DFT results

Q: What does r²SCAN+rVV10 give for C2H5Cl3O (Pca21)?
A: The 11 component of the elastic stiffness tensor in Voigt notation is 11.1 GPa, the 12 component of the elastic stiffness tensor in Voigt notation is 8.4 GPa, the 13 component of the elastic stiffness tensor in Voigt notation is 7.8 GPa, the 22 component of the elastic stiffness tensor in Voigt notation is 12.8 GPa, the 23 component of the elastic stiffness tensor in Voigt notation is 5.0 GPa and the 33 component of the elastic stiffness tensor in Voigt notation is 12.7 GPa.

Task: estimate the HSE06 hybrid DFT result for K2HgSe2 (C2/m).
Answer: calculated bandgap energy 2.62 eV

Q: What does r²SCAN+U+rVV10 give for Na2VBr4 (Cmmm)?
A: The energy above the ground-state hull is 18 meV/atom and the calculated density is 3.61 g/cm^3.

Q: What does r²SCAN+rVV10 give for Tl3Mg2PaTe6 (C2/m)?
A: The atomic volume is 32.4 Å^3/atom.

Task: estimate the r2SCAN meta-GGA result for Nb2FeRh9 (P4/mmm).
Answer: Fermi-level density of states 0.61 per eV per atom

Task: estimate the r2SCAN meta-GGA result for La (lanthanum metal) (Im-3m).
Answer: interband ε_2 at 3 eV 4.9 and interband ε_2 at 5 eV 4.6

Q: What does r²SCAN+rVV10 give for SrLaAgS3 (Pnma)?
A: The CBM effective mass is 1.00 m_e.

Q: What does r²SCAN+U give for BiCuNiO4 (Imma)?
A: The B/G ratio is 2.50, the longitudinal wave velocity is 5.12 km/s, the transverse speed of sound is 2.62 km/s, the average speed of sound is 2.93 km/s, the Debye temperature T_D is 379 K and the κ_L,min is 1.1 W/(m·K).

Q: What does r2SCAN meta-GGA give for Ti4IrZn (P4/mmm)?
A: The optical dielectric constant (real part, 633 nm) is 3.2 and the ε_2 at 633 nm is 32.

Task: estimate the r²SCAN+rVV10 result for Ba6PSe2Cl3 (C2/m).
Answer: calculated bandgap energy 0.00 eV

Q: What does r²SCAN+U shifted to the HSE06 gap give for betaII-lithium cobalt orthosilicate?
A: The n (E ∥ a, λ = 589 nm) is 1.71, the refractive index along the b axis at 589 nm is 1.68 and the RI at 589 nm (along c) is 1.71.

Q: What does r²SCAN+rVV10 give for Tl3HfSb3Se8 (R-3m)?
A: The energy above the ground-state hull is 14 meV/atom, the cohesion energy is 3.52 eV per atom, the calculated density is 6.79 g/cm^3 and the SOC-corrected formation energy is -0.574 eV per atom.